* orthorhombic CoScB4 in Pbam, No. 55: DFT-PBEsol (1/ρ)(dρ/dT) at 300 K 0.52 % per K, resistivity ρ at T = 77 K 1.4 uOhm cm, 300 K resistivity of a 8 nm line along the most conductive of the three axes 51 uOhm cm, electronic mean free path λ at T = 300 K weighted by contribution to the current 6.2 nm, transport relaxation time τ_tr (Drude model, 300 K) 17 fs, electronic thermal conductivity from the Wiedemann–Franz law at 300 K 21 W/m-K
* triclinic ordered Zr0.5Ti0.5O2 in P1, No. 1: DFT-r2SCAN (remark: signs depend on the cell's orientation) piezoelectric constant e21 -0.54 C/m2, piezoelectric constant e22 -0.46 C/m2, piezoelectric constant e23 -0.13 C/m2, piezoelectric constant e24 -0.23 C/m2, piezoelectric constant e25 -0.07 C/m2, piezoelectric constant e26 -0.04 C/m2
* rhombohedral InYBa3S6 in R-3c, No. 167, p-type carriers: r²SCAN + spin-orbit coupling thermopower at 900 K for a doping level of 1e+18 cm⁻³ 805 uV/K, thermopower at 900 K for a doping level of 1e+19 cm⁻³ 606 uV/K, thermopower at 900 K for a doping level of 1e+20 cm⁻³ 408 uV/K, thermopower at 900 K for a doping level of 1e+21 cm⁻³ 214 uV/K
* orthorhombic VCuRb2S4 in Fddd, No. 70: r²SCAN+rVV10 formation energy from the elements -1.21 eV per atom